Relaxed structures from a DFT study of these cases, among others:
- tricarbonyl(trimethylenemethane)ruthenium adsorbed on a full inhibitor layer of aniline (bound by aniline + OH* → C6H6N* + H2O; 3.6 per nm²) on wurtzite CoO(0001) with 5.7 bridging OH per nm² (a model of cobalt's native oxide)
- the reaction Ru(tmm)(CO)3 → C7H5O3Ru* + H* (by C-H scission, and then H2O leaves to the gas; Ru(tmm)(CO)3 = tricarbonyl(trimethylenemethane)ruthenium) at a full inhibitor layer of aniline (bound by aniline + OH* → C6H6N* + H2O; 3.6 per nm²) on wurtzite CoO(0001) with 5.7 bridging OH per nm² (a model of cobalt's native oxide)
- the reaction Ru(tmm)(CO)3 → Ru(tmm)(CO)2* + CO (Ru(tmm)(CO)3 = tricarbonyl(trimethylenemethane)ruthenium) at a full inhibitor layer of aniline (bound by aniline + OH* → C6H6N* + H2O; 3.6 per nm²) on wurtzite CoO(0001) with 5.7 bridging OH per nm² (a model of cobalt's native oxide)
- the reaction O-H* + Ru(tmm)(CO)3 → O-Ru(CO)3(tmm·H)* (Ru(tmm)(CO)3 = tricarbonyl(trimethylenemethane)ruthenium) at a full inhibitor layer of aniline (bound by aniline + OH* → C6H6N* + H2O; 3.6 per nm²) on wurtzite CoO(0001) with 5.7 bridging OH per nm² (a model of cobalt's native oxide)
- the reaction [C6H6N]* + Ru(tmm)(CO)3 → [C6H6N]Ru(tmm)(CO)2* + CO (Ru(tmm)(CO)3 = tricarbonyl(trimethylenemethane)ruthenium) at a full inhibitor layer of aniline (bound by aniline + OH* → C6H6N* + H2O; 3.6 per nm²) on wurtzite CoO(0001) with 5.7 bridging OH per nm² (a model of cobalt's native oxide)
- tricarbonyl(trimethylenemethane)ruthenium adsorbed on a full inhibitor layer of aniline (bound by aniline + OH* → C6H6N* + H2O; 3.6 per nm²), less one molecule per cell, on wurtzite CoO(0001) with 5.7 bridging OH per nm² (a model of cobalt's native oxide)
- the reaction O-H* + Ru(tmm)(CO)3 → O-Ru(CO)3(tmm·H)* (Ru(tmm)(CO)3 = tricarbonyl(trimethylenemethane)ruthenium) at a full inhibitor layer of aniline (bound by aniline + OH* → C6H6N* + H2O; 3.6 per nm²), less one molecule per cell, on wurtzite CoO(0001) with 5.7 bridging OH per nm² (a model of cobalt's native oxide)
- the reaction Ru(tmm)(CO)3 → C7H5O3Ru* + H* (by C-H scission, and then H2O leaves to the gas; Ru(tmm)(CO)3 = tricarbonyl(trimethylenemethane)ruthenium) at a full inhibitor layer of aniline (bound by aniline + OH* → C6H6N* + H2O; 3.6 per nm²), less one molecule per cell, on wurtzite CoO(0001) with 5.7 bridging OH per nm² (a model of cobalt's native oxide)

They can include metastable forms and reference structures, such as a clean host or a free molecule. Learned potentials proposed many of the starting structures, and made any amorphous part.

A slab (C37Co48H47N5O54Ru), relaxed in r2SCAN+rVV10 with the first 40 atoms held:
192
Lattice="12.7368 0 0 -6.3684 11.0304 0 0 0 30" pbc="T T F"
H 1.754 0.906 6
H 8.122 0.905 6.001
H 0.161 3.662 6
H 6.529 3.664 6.001
H -1.429 6.42 6.001
H 4.937 6.42 6
H -3.023 9.176 6.001
H 3.343 9.177 6.001
O 1.616 0.841 6.953
O 7.983 0.842 6.953
O 4.662 0.851 7.036
O 11.029 0.853 7.035
O 0.023 3.599 6.952
O 3.07 3.609 7.035
O 6.391 3.6 6.953
O 9.437 3.61 7.036
O -1.568 6.356 6.953
O 1.477 6.366 7.035
O 4.799 6.357 6.953
O 7.845 6.368 7.035
O -3.161 9.113 6.953
O -0.115 9.124 7.035
O 3.206 9.114 6.953
O 6.253 9.125 7.036
Co -0.131 1.685 7.573
Co 6.237 1.686 7.574
Co -1.722 4.443 7.574
Co 4.645 4.444 7.575
Co -3.314 7.199 7.574
Co 3.053 7.201 7.575
Co -4.906 9.958 7.574
Co 1.461 9.959 7.574
Co 3.227 1.888 7.74
Co 9.595 1.89 7.74
Co 1.635 4.645 7.739
Co 8.002 4.647 7.74
Co 0.044 7.403 7.741
Co 6.411 7.405 7.74
Co -1.549 10.16 7.74
Co 4.818 10.162 7.739
O -0.073 1.837 9.537
O 6.363 1.889 9.498
O 4.687 4.532 9.539
O 3.201 7.343 9.488
O -3.175 7.367 9.528
O 1.509 10.033 9.526
O -4.774 10.142 9.521
O -1.66 4.578 9.562
O 3.175 1.832 9.698
O 9.516 1.855 9.671
O 1.56 4.56 9.697
O 7.951 4.623 9.692
O -0.024 7.337 9.709
O 6.359 7.409 9.681
O -1.547 10.097 9.704
O 4.794 10.151 9.669
Co 7.91 0.871 10.102
Co 4.761 6.388 10.128
Co 3.169 9.192 10.104
Co 1.512 0.935 10.209
Co 6.317 3.698 10.214
Co 1.625 6.44 10.238
Co -3.21 9.203 10.211
Co 4.82 0.943 10.27
Co -0.08 3.647 10.25
Co -1.648 6.405 10.276
Co 7.976 6.49 10.281
Co 6.394 9.273 10.343
Co 11.096 0.954 10.386
Co 3.139 3.658 10.405
Co 9.511 3.668 10.399
Co -0.002 9.157 10.453
O 7.874 0.66 11.996
O 3.258 9.086 12.001
O 4.872 6.266 12.052
O -3.179 9.185 12.141
O 1.517 1.005 12.157
O 4.929 1.005 12.216
O -0.046 3.613 12.216
O 6.364 3.7 12.156
O -1.603 6.353 12.245
O 1.795 6.486 12.172
O 7.941 6.58 12.234
O 10.956 0.924 12.295
O 6.443 9.376 12.293
O 3.043 3.637 12.427
O 9.386 3.583 12.361
O -0.052 9.057 12.494
Co -1.699 4.494 12.746
Co 3.406 7.347 12.74
Co 6.289 7.458 12.728
Co 1.69 9.926 12.73
Co 3.197 1.738 12.807
Co 6.578 1.865 12.762
Co 4.753 4.533 12.816
Co -0.098 1.769 12.931
Co 1.45 4.69 12.924
Co 7.881 4.746 12.899
Co 0.077 7.125 12.92
Co -3.161 7.414 12.942
Co -1.655 10.166 12.883
Co 4.709 10.087 13.049
Co -4.682 10.246 12.953
Co 9.248 1.616 13.099
O 3.289 0.093 14.04
O 4.795 8.121 14.004
O 3.019 10.696 14.087
H -1.032 3.674 14.329
N 7.749 2.131 14.44
N 0.644 5.795 14.448
H 7.494 8.567 14.407
H 5.47 3.386 14.569
H 0.421 10.641 14.556
N -0.554 1.28 14.733
H 7.856 3.117 14.688
H 11.205 1.013 14.827
N 7.476 5.166 14.777
N -2.808 7.625 14.81
H 1.397 6.296 14.918
H 4.848 7.877 14.936
H 3.203 0.049 14.999
C 5.188 4.365 14.961
H 2.811 10.597 15.021
C -1.279 4.441 15.08
H 1.929 2.015 15.194
H 8.125 5.833 15.192
H -2.023 7.156 15.249
H 3.146 3.77 15.283
C 6.256 5.251 15.339
C 6.605 0.209 15.447
C -0.303 5.406 15.396
C -4.822 8.832 15.378
C 7.132 1.507 15.532
C 3.912 4.493 15.542
H 9.731 3.347 15.702
C -3.558 8.303 15.726
C -0.025 1.581 15.962
C -2.303 4.128 15.971
O 2.093 8.518 16.038
H 6.164 9.902 15.971
C 1.319 1.975 16.095
C 7.127 9.519 16.293
H -0.986 9.724 16.324
C 5.955 6.201 16.354
C 3.631 5.488 16.456
C -0.561 10.714 16.452
C 6.908 2.211 16.731
C -0.361 5.976 16.678
H 6.751 6.846 16.709
H 7.317 3.212 16.832
H 2.645 5.564 16.899
C 4.686 6.315 16.879
H 0.392 6.699 16.97
H 10.893 1.244 17.061
C -0.794 1.518 17.141
C -3.145 8.5 17.064
C -2.38 4.75 17.206
C 2.076 8.602 17.184
C 1.861 2.285 17.332
H 2.905 2.576 17.4
H -2.191 8.096 17.377
C 5.524 0.426 17.593
C -1.372 5.639 17.566
H 4.509 7.063 17.645
C -5.173 9.712 17.596
C 6.1 1.686 17.729
H 9.564 4.503 17.901
C -3.936 9.185 17.968
H 9.035 0.398 18.194
H 4.623 9.892 18.203
H -5.764 10.28 18.3
H 4.863 0.03 18.355
C -0.251 1.841 18.374
C 1.083 2.223 18.486
H 5.903 2.281 18.614
H -1.381 6.092 18.552
H -3.577 9.318 18.983
Ru 2.144 8.766 19.08
C 4.267 9.492 19.145
C 2.377 10.994 19.143
H -0.88 1.796 19.258
H 1.508 2.476 19.449
C 0.264 8.706 19.425
C 2.465 6.922 19.499
H 7.93 0.459 19.653
O -0.857 8.67 19.659
H 4.948 8.827 19.662
O 2.67 5.835 19.787
C 3.334 10.26 19.909
C 2.8 9.594 21.057
H 3.443 8.929 21.618
H 2.007 10.075 21.615

A slab (C37Co48H47N5O54Ru), relaxed in r2SCAN+rVV10 with the first 40 atoms held:
192
Lattice="12.7368 0 0 -6.3684 11.0304 0 0 0 30" pbc="T T F"
H 1.754 0.906 6
H 8.122 0.905 6.001
H 0.161 3.662 6
H 6.529 3.664 6.001
H -1.429 6.42 6.001
H 4.937 6.42 6
H -3.023 9.176 6.001
H 3.343 9.177 6.001
O 1.616 0.841 6.953
O 7.983 0.842 6.953
O 4.662 0.851 7.036
O 11.029 0.853 7.035
O 0.023 3.599 6.952
O 3.07 3.609 7.035
O 6.391 3.6 6.953
O 9.437 3.61 7.036
O -1.568 6.356 6.953
O 1.477 6.366 7.035
O 4.799 6.357 6.953
O 7.845 6.368 7.035
O -3.161 9.113 6.953
O -0.115 9.124 7.035
O 3.206 9.114 6.953
O 6.253 9.125 7.036
Co -0.131 1.685 7.573
Co 6.237 1.686 7.574
Co -1.722 4.443 7.574
Co 4.645 4.444 7.575
Co -3.314 7.199 7.574
Co 3.053 7.201 7.575
Co -4.906 9.958 7.574
Co 1.461 9.959 7.574
Co 3.227 1.888 7.74
Co 9.595 1.89 7.74
Co 1.635 4.645 7.739
Co 8.002 4.647 7.74
Co 0.044 7.403 7.741
Co 6.411 7.405 7.74
Co -1.549 10.16 7.74
Co 4.818 10.162 7.739
O -0.058 1.837 9.544
O 6.358 1.891 9.5
O 4.693 4.514 9.542
O 3.217 7.347 9.481
O -3.18 7.374 9.53
O 1.499 10.048 9.523
O -4.781 10.149 9.525
O -1.654 4.574 9.562
O 3.149 1.823 9.701
O 9.515 1.86 9.672
O 1.561 4.551 9.694
O 7.949 4.614 9.697
O -0.023 7.347 9.702
O 6.358 7.404 9.681
O -1.564 10.094 9.702
O 4.789 10.157 9.666
Co 7.906 0.883 10.108
Co 4.766 6.371 10.116
Co 3.16 9.201 10.081
Co 6.32 3.69 10.242
Co 1.629 6.439 10.194
Co -3.229 9.209 10.229
Co 1.503 0.922 10.269
Co 4.806 0.944 10.25
Co -0.077 3.643 10.264
Co -1.646 6.406 10.253
Co 7.976 6.483 10.278
Co 6.39 9.276 10.336
Co 11.101 0.963 10.376
Co 3.139 3.648 10.408
Co 9.517 3.671 10.404
Co -0.011 9.169 10.443
O 7.876 0.676 12.004
O 4.863 6.224 12.043
O 3.228 9.082 11.976
O 1.804 6.48 12.119
O 1.49 0.96 12.229
O 4.911 1.008 12.192
O -0.035 3.627 12.234
O 6.375 3.673 12.188
O -1.579 6.366 12.22
O 7.932 6.565 12.236
O -3.203 9.203 12.159
O 10.971 0.935 12.286
O 6.424 9.372 12.278
O 3.044 3.626 12.43
O 9.411 3.599 12.372
O -0.058 9.081 12.482
Co 3.405 7.34 12.695
Co 6.26 7.45 12.677
Co 1.684 9.941 12.743
Co 3.175 1.726 12.818
Co 6.553 1.826 12.808
Co -1.679 4.519 12.767
Co 4.759 4.501 12.841
Co 1.464 4.708 12.912
Co 7.888 4.733 12.914
Co 0.108 7.155 12.871
Co -3.149 7.398 12.888
Co -1.669 10.183 12.872
Co -0.111 1.789 12.978
Co 4.69 10.087 12.987
Co 9.259 1.633 13.088
Co -4.705 10.201 13.076
O 4.769 8.108 13.967
O 3.353 0.141 14.076
O 3.049 10.697 14.06
H 7.444 8.25 14.335
H -1.054 3.835 14.42
N 0.71 5.884 14.412
N 7.703 2.094 14.463
H 5.529 3.329 14.641
H 0.327 10.639 14.619
H 7.8 3.076 14.729
N -2.778 7.716 14.747
N -0.693 1.531 14.789
N 7.493 5.153 14.801
H 11.099 1.163 14.88
H 1.49 6.371 14.853
H 4.817 7.849 14.896
H 3.281 0.086 15.036
C 5.222 4.316 14.993
H 2.917 10.591 15.007
C -1.277 4.673 15.104
C -4.844 8.876 15.106
H 8.128 5.843 15.199
H -1.945 7.388 15.223
H 1.793 2.196 15.253
H 3.183 3.71 15.28
C 6.264 5.244 15.344
C -0.262 5.611 15.371
C 3.928 4.459 15.524
C -3.531 8.521 15.527
C 6.912 0.066 15.584
C 7.423 1.373 15.628
H 6.054 9.892 15.559
H 9.675 3.72 15.771
C 7.065 9.684 15.893
C -0.184 1.876 16.01
C -2.326 4.482 15.996
C 1.169 2.24 16.144
C 5.918 6.244 16.296
C 3.602 5.5 16.373
C -0.307 6.285 16.602
H 6.693 6.926 16.631
H -0.088 9.364 16.652
C 0.292 10.375 16.74
H 2.605 5.581 16.79
C 4.631 6.363 16.781
C -3.098 9.051 16.767
C 7.62 1.938 16.901
H 0.489 6.981 16.851
H 7.973 2.963 16.97
O 3.795 10.09 16.955
H 10.708 1.646 17.102
H -2.111 8.794 17.127
C -5.209 10.209 17.087
C -0.973 1.89 17.18
C -2.397 5.209 17.175
C 1.71 2.569 17.376
H 2.762 2.82 17.45
C -1.354 6.077 17.489
H 4.42 7.142 17.506
C -3.919 9.873 17.514
H -5.824 10.881 17.666
H 9.521 5.058 17.868
C 0.507 10.944 17.991
C 7.345 1.222 18.057
C 3.845 9.826 18.07
C -0.429 2.229 18.407
H -1.357 6.605 18.435
C 0.92 2.564 18.524
H -3.55 10.274 18.453
H 6.427 8.324 18.863
H 0.293 10.387 18.896
H 7.496 1.695 19.021
H -1.068 2.239 19.284
O 1.881 7.009 19.446
H 1.343 2.83 19.485
C 2.641 7.849 19.614
C 5.804 8.022 19.697
H 5.649 6.958 19.826
H 6.42 10.623 19.751
Ru 3.924 9.238 19.886
C 5.8 10.273 20.566
C 2.722 10.52 20.641
C 5.737 8.873 20.845
O 8.407 0.261 21.138
H 5.635 10.973 21.376
C 4.768 8.493 21.825
H 4.588 7.44 22
H 4.589 9.154 22.665

A slab (C37Co48H47N5O54Ru), relaxed in r2SCAN+rVV10 with the first 40 atoms held:
192
Lattice="12.7368 0 0 -6.3684 11.0304 0 0 0 30" pbc="T T F"
H 1.754 0.906 6
H 8.122 0.905 6.001
H 0.161 3.662 6
H 6.529 3.664 6.001
H -1.429 6.42 6.001
H 4.937 6.42 6
H -3.023 9.176 6.001
H 3.343 9.177 6.001
O 1.616 0.841 6.953
O 7.983 0.842 6.953
O 4.662 0.851 7.036
O 11.029 0.853 7.035
O 0.023 3.599 6.952
O 3.07 3.609 7.035
O 6.391 3.6 6.953
O 9.437 3.61 7.036
O -1.568 6.356 6.953
O 1.477 6.366 7.035
O 4.799 6.357 6.953
O 7.845 6.368 7.035
O -3.161 9.113 6.953
O -0.115 9.124 7.035
O 3.206 9.114 6.953
O 6.253 9.125 7.036
Co -0.131 1.685 7.573
Co 6.237 1.686 7.574
Co -1.722 4.443 7.574
Co 4.645 4.444 7.575
Co -3.314 7.199 7.574
Co 3.053 7.201 7.575
Co -4.906 9.958 7.574
Co 1.461 9.959 7.574
Co 3.227 1.888 7.74
Co 9.595 1.89 7.74
Co 1.635 4.645 7.739
Co 8.002 4.647 7.74
Co 0.044 7.403 7.741
Co 6.411 7.405 7.74
Co -1.549 10.16 7.74
Co 4.818 10.162 7.739
O -0.077 1.848 9.537
O 6.338 1.878 9.508
O 4.705 4.522 9.539
O 3.235 7.348 9.48
O -3.178 7.381 9.529
O 1.5 10.044 9.525
O -4.796 10.164 9.514
O -1.663 4.571 9.561
O 3.173 1.817 9.703
O 9.502 1.864 9.672
O 1.558 4.547 9.691
O 7.94 4.627 9.705
O -0.011 7.347 9.701
O 6.388 7.408 9.687
O -1.551 10.088 9.697
O 4.786 10.158 9.668
Co 7.896 0.88 10.108
Co 4.79 6.379 10.113
Co 3.159 9.199 10.089
Co 1.499 0.944 10.231
Co 6.321 3.677 10.248
Co -1.64 6.408 10.234
Co 1.643 6.436 10.183
Co -3.23 9.231 10.196
Co 4.808 0.917 10.305
Co -0.083 3.649 10.267
Co 7.996 6.489 10.317
Co 6.388 9.281 10.338
Co 11.088 0.967 10.374
Co 3.147 3.65 10.386
Co 9.507 3.675 10.408
Co -0.009 9.168 10.459
O 7.873 0.668 12.005
O 4.927 6.228 12.038
O 3.227 9.074 11.985
O 1.852 6.46 12.105
O -3.276 9.27 12.111
O 4.901 0.905 12.247
O 1.464 1.024 12.18
O -0.042 3.641 12.235
O 6.378 3.633 12.199
O -1.555 6.363 12.199
O 10.955 0.938 12.284
O 8.007 6.582 12.29
O 6.411 9.376 12.285
O 3.058 3.634 12.404
O 9.399 3.6 12.378
O -0.058 9.057 12.489
Co 3.449 7.328 12.681
Co 6.308 7.455 12.708
Co 1.669 9.932 12.737
Co 3.179 1.737 12.779
Co 6.526 1.77 12.83
Co -1.689 4.522 12.766
Co 4.77 4.5 12.818
Co 0.149 7.136 12.832
Co -3.059 7.481 12.834
Co 1.477 4.7 12.905
Co 7.874 4.73 12.918
Co -0.136 1.803 12.972
Co 4.68 10.089 12.993
Co -4.745 10.279 13.021
Co 9.243 1.631 13.091
Co -1.732 10.077 13.067
O 4.796 8.091 13.978
O 3.243 0.23 14.09
O 3.039 10.696 14.058
H 7.723 8.215 14.276
H -1.035 3.834 14.443
N 0.723 5.883 14.396
N 7.676 2.085 14.476
N -2.39 8.253 14.521
H 5.48 3.334 14.624
H 7.751 3.081 14.7
N -0.7 1.5 14.783
N 7.44 5.16 14.799
H 1.494 6.379 14.842
H 0.486 10.568 14.817
H 11.092 1.134 14.871
H 4.807 7.803 14.899
H 3.083 0.236 15.04
C 5.173 4.315 14.991
H -1.555 7.934 15.006
H 2.913 10.593 15.006
C -1.284 4.701 15.078
C -4.659 8.855 15.084
H 8.069 5.842 15.218
H 1.778 2.185 15.255
H 3.135 3.709 15.268
C 6.212 5.242 15.348
C -0.285 5.661 15.328
C -3.287 8.787 15.42
C 3.88 4.453 15.523
H 6.117 9.57 15.578
C 7.05 0.077 15.743
C 7.458 1.42 15.686
H 9.652 3.77 15.74
C -2.366 4.556 15.941
C 7.155 9.529 15.885
C -0.198 1.85 16.007
C 1.153 2.215 16.147
C 5.867 6.231 16.31
C 3.554 5.483 16.386
C -0.385 6.412 16.51
H 6.642 6.914 16.646
C -2.908 9.36 16.65
H 2.556 5.56 16.803
C 4.582 6.343 16.802
H 0.403 7.12 16.751
C 7.628 2.088 16.914
H 7.893 3.141 16.902
H -1.869 9.322 16.949
O 3.984 10.035 16.922
H 0.251 9.404 16.956
C 0.529 10.452 16.956
H 10.685 1.638 17.089
C -2.494 5.36 17.063
C -5.17 10.136 17.06
C -0.994 1.87 17.172
C 1.69 2.542 17.382
C -1.473 6.263 17.359
C -3.833 10.017 17.446
H 2.741 2.796 17.459
H 4.37 7.113 17.537
H -5.866 10.717 17.649
H 9.398 5.248 17.731
C 7.442 1.436 18.124
C 4.045 9.847 18.051
C 7.091 0.09 18.159
H -1.524 6.858 18.263
C -0.453 2.202 18.403
H -3.499 10.48 18.369
C 0.896 2.531 18.527
H 6.474 8.127 18.906
H 7.575 1.986 19.048
H 0.582 10.608 19.103
H -1.097 2.213 19.277
H 1.316 2.792 19.491
O 1.775 7.388 19.529
C 5.821 7.919 19.746
C 2.644 8.12 19.673
H -6.003 10.432 19.733
H 5.551 6.881 19.901
Ru 4.093 9.345 19.894
C 6.075 10.178 20.552
C 3.081 10.807 20.598
C 5.853 8.803 20.869
O 8.897 0.662 21.067
H 5.989 10.915 21.341
C 4.847 8.565 21.858
H 4.546 7.545 22.061
H 4.746 9.265 22.678

A slab (C30Co48H41N5O51), relaxed in r2SCAN+rVV10 with the first 40 atoms held:
175
Lattice="12.7368 0 0 -6.3684 11.0304 0 0 0 27.5" pbc="T T F"
H 1.754 0.906 6
H 8.122 0.905 6.001
H 0.161 3.662 6
H 6.529 3.664 6.001
H -1.429 6.42 6.001
H 4.937 6.42 6
H -3.023 9.176 6.001
H 3.343 9.177 6.001
O 1.616 0.841 6.953
O 7.983 0.842 6.953
O 4.662 0.851 7.036
O 11.029 0.853 7.035
O 0.023 3.599 6.952
O 3.07 3.609 7.035
O 6.391 3.6 6.953
O 9.437 3.61 7.036
O -1.568 6.356 6.953
O 1.477 6.366 7.035
O 4.799 6.357 6.953
O 7.845 6.368 7.035
O -3.161 9.113 6.953
O -0.115 9.124 7.035
O 3.206 9.114 6.953
O 6.253 9.125 7.036
Co -0.131 1.685 7.573
Co 6.237 1.686 7.574
Co -1.722 4.443 7.574
Co 4.645 4.444 7.574
Co -3.314 7.199 7.574
Co 3.053 7.201 7.574
Co -4.906 9.958 7.574
Co 1.461 9.959 7.574
Co 3.227 1.888 7.74
Co 9.595 1.89 7.74
Co 1.635 4.645 7.739
Co 8.002 4.647 7.74
Co 0.044 7.403 7.741
Co 6.411 7.405 7.739
Co -1.549 10.16 7.74
Co 4.818 10.162 7.739
O -0.048 1.839 9.539
O 6.349 1.889 9.503
O 3.237 7.324 9.477
O -3.139 7.401 9.51
O 1.504 10.047 9.523
O -4.806 10.134 9.536
O 4.684 4.548 9.561
O -1.641 4.577 9.559
O 3.146 1.818 9.705
O 9.483 1.871 9.662
O 1.56 4.522 9.683
O 7.94 4.591 9.681
O -0.02 7.364 9.691
O 6.345 7.395 9.715
O -1.561 10.099 9.705
O 4.773 10.162 9.667
Co 7.891 0.874 10.127
Co 1.627 6.422 10.14
Co 3.148 9.171 10.073
Co 6.303 3.69 10.237
Co 4.744 6.376 10.228
Co 8.018 6.47 10.173
Co -3.229 9.226 10.232
Co 1.502 0.917 10.279
Co 4.803 0.944 10.268
Co 11.086 0.991 10.322
Co -0.074 3.64 10.284
Co -1.624 6.41 10.251
Co 6.362 9.288 10.35
Co 3.137 3.645 10.418
Co 9.526 3.684 10.389
Co -0.005 9.177 10.459
O 7.905 0.659 12.024
O 1.779 6.43 12.037
O 3.259 8.986 11.955
O 8.054 6.535 12.128
O 1.479 0.924 12.239
O 4.924 1.015 12.21
O 10.928 1.002 12.232
O -0.02 3.614 12.248
O 6.354 3.707 12.179
O 4.861 6.323 12.207
O -1.551 6.365 12.21
O -3.23 9.23 12.159
O 6.336 9.334 12.337
O 3.064 3.618 12.443
O 9.435 3.651 12.351
Co 6.394 7.425 12.462
O -0.027 9.099 12.486
Co 3.17 1.711 12.821
Co 6.577 1.856 12.782
Co -1.643 4.533 12.799
Co 0.139 7.157 12.849
Co 1.765 9.919 12.792
Co 4.609 10.149 12.79
Co 4.75 4.527 12.904
Co 1.48 4.707 12.923
Co 7.895 4.741 12.891
Co 3.294 7.29 12.885
Co -3.096 7.42 12.866
Co -1.665 10.18 12.879
Co 9.259 1.711 13.02
Co -0.118 1.777 12.981
Co -4.741 10.18 13.131
O 3.323 0.121 14.081
O 3.187 10.491 14.14
H 7.413 8.119 14.263
N 7.782 2.105 14.418
N 0.751 5.911 14.399
H 0.286 10.714 14.389
H -0.979 3.828 14.457
H 5.589 3.294 14.62
N -0.787 1.45 14.733
H 7.879 3.071 14.739
N 7.477 5.209 14.746
N -2.779 7.769 14.722
O 3.2 7.826 14.684
H 3.183 9.71 14.732
H 11.048 0.976 14.767
H 1.502 6.483 14.8
H 3.297 0.087 15.044
C 5.259 4.249 15.032
C -4.931 8.796 15.028
C -1.216 4.68 15.117
H 8.108 5.893 15.16
H -1.943 7.49 15.223
H 1.617 2.286 15.348
H 3.583 7.23 15.338
C 6.902 0.044 15.386
H 3.282 3.515 15.439
C 6.28 5.205 15.37
C -0.222 5.651 15.354
C 7.478 1.31 15.535
C -3.604 8.525 15.478
H 5.867 9.618 15.489
C 4.007 4.285 15.678
H 9.763 3.698 15.82
C 6.894 9.508 15.826
C -0.352 1.75 15.994
C -2.262 4.492 16.016
C 0.957 2.213 16.212
H -0.166 9.282 16.301
C 5.961 6.135 16.397
C 0.26 10.264 16.474
C 3.705 5.25 16.617
C -0.288 6.368 16.561
H 6.721 6.845 16.707
C -3.228 9.087 16.723
C 7.71 1.76 16.842
H 0.497 7.085 16.784
H 10.528 1.26 16.973
H 8.121 2.753 16.996
C 4.719 6.151 16.992
C -5.444 10.035 17.039
C 11.545 1.616 17.119
H 2.73 5.28 17.087
H -2.224 8.918 17.09
C -2.354 5.257 17.167
C -1.335 6.166 17.449
C 1.41 2.516 17.485
C -4.13 9.816 17.472
H 2.433 2.847 17.626
H 6.609 10.609 17.645
H 4.52 6.887 17.764
C 0.523 10.711 17.765
C 7.42 0.956 17.937
H 9.568 5.111 17.866
C -0.736 1.933 18.387
H -1.36 6.728 18.376
H -3.813 10.23 18.423
C 0.568 2.382 18.588
H 0.308 10.083 18.622
H 7.611 1.332 18.935
H 11.331 1.824 19.234
H 0.923 2.622 19.582
